r²SCAN gives Zr2CuSb3 (#115) a ΔH_f of -0.39 eV atom⁻¹.